Calculated properties

A neutral Au-on-Cu antisite in CuAuSn in I4/mmm (30-atom cell, from the pure elements) was studied in r2SCAN (remark: doubtful: it includes the strain energy of another functional's geometry), where its defect formation energy equals 0.3 eV.
Within revTPSS, a neutral Al-on-W antisite in WAl5 in P6322 (36-atom cell, Al-rich) (remark: doubtful: it includes the strain energy of another functional's geometry) is found to have a defect formation energy of 1.1 eV.
Within LDA, a neutral Al antisite on the Ga site (Al_Ga) (site 1 of 3) in gallium aluminum phosphide Ga3Al2P5 in Cm (30-atom host supercell, chemical potentials taken from the elemental phases) (remark: doubtful: it includes the strain energy of another functional's geometry) is found to have a defect formation energy of -0.4 eV.
Within PBE, a neutral P-on-Al antisite (site 2 of 2) in Ga2AlP3 in P3m1 (36-atom cell, from the pure elements) (remark: doubtful: it includes the strain energy of another functional's geometry) is found to have a defect formation energy of 3.0 eV.